According to r²SCAN, KLiCdSe2 (P3m1) has a computed direct band gap of 1.575 eV.
According to PBE0, In2CF2 (P-3m1) has a computed direct band gap of 1.021 eV.
At the TPSSh level, B2NP (P-4m2) (under 4 GPa pressure) shows a computed direct band gap of 1.075 eV.
At the B3PW91 level, B5N3PAs (Imm2) ((100) biaxial strain, ε = +3%) shows a computed direct band gap of 1.677 eV.
According to r²SCAN, In2Al3As2Sb3 (R3m) (-3% biaxial strain in the (0001) plane) has a computed direct band gap of 0.694 eV.
According to HSE06, Ga2Al3As5 (Cm) (under 4 GPa pressure) has a computed direct band gap of 2.643 eV.
At the r²SCAN level, InAl2GaAsP3 (Pm) shows a computed direct band gap of 1.511 eV.
According to HSE06, AlB2P3 (P3m1) has a computed direct band gap of 2.256 eV.
According to HSE06, BaSrCdF6 (Imm2) has a computed direct band gap of 6.968 eV.
At the M05-2X level, Na2Li2CaP2 (R-3m) (cell parameters taken from Na2Li2SrP2) shows a computed direct band gap of 3.530 eV.
At the LDA level, CaHfIrAl (F-43m) shows a computed direct band gap of 1.522 eV.
At the r²SCAN level, Ag2Al2TeS3 (C2) shows a computed direct band gap of 2.105 eV.
According to HSE06, In3Ga5P2As6 (R3m) (+2.4% shear, axes [1-100] and [0001]) has a computed direct band gap of 0.641 eV, a strain energy per atom of 1.517 meV atom⁻¹ and a shearing stress (τ) of 0.828 GPa.
According to HISS, LuTiNO2 (I212121) has a computed direct band gap of 3.386 eV, a m_h* (harmonic average over directions) of 0.815 m0, a Voigt–Reuss–Hill shear modulus of 108.2 GPa, an E_VRH of 279.5 GPa, a Poisson's ratio ν_H in the Hill approximation of 0.292 and a polycrystalline longitudinal elastic wave velocity v_l of 6.759 km s⁻¹.
According to HSE06, Ba4SiGeO8 (Pmn21) (at 4 GPa) has a computed direct band gap of 6.413 eV.
According to TASK, Cd4S2SeTe (Amm2) has a computed direct band gap of 1.663 eV.
At the HSE06 level, ZnSbP (I212121) (cell parameters taken from ZnAsP) shows a computed direct band gap of 1.257 eV.
At the HSE06+D3(BJ) level, Sr3Bi2Se6 (R-3m) shows a computed direct band gap of 1.279 eV.
As measured, unstrained As2Se3 (phase not stated) has a smallest direct gap of 2.2 eV (single crystal, optical absorption and photoconduction). At the r2SCAN+rVV10 level, As2Se3 (arsenic triselenide) (C2/m) (+1.5% [100] uniaxial strain) shows a computed direct band gap of 0.816 eV.
Measurements on unstrained CdS (sphalerite, F-43m) find a band gap of 2.42 eV (298 K). According to GW (G0W0@r2SCAN), zinc-blende CdS (F-43m) (+1.5% shear strain between [110] and [001]) has a computed direct band gap of 2.204 eV.
At the HSE06 level, β-silver aluminate ((001) biaxial strain, ε = -1.2%) shows a computed direct band gap of 2.641 eV.
In experiments on unstrained BaZrO3 (cubic perovskite, Pm-3m), the smallest direct gap is 5.3 eV (Gamma-Gamma). According to r²SCAN, BaZrO3 (barium zirconate) (I4/mcm) ((001) biaxial strain, ε = -1.5%) has a computed direct band gap of 3.849 eV.
At the HSE06 level, RbCu3O2 (P-3m1) shows a computed direct band gap of 2.859 eV.
According to GGA-PBEsol, Cd4ZnS4Te (I-4m2) has a computed direct band gap of 0.475 eV.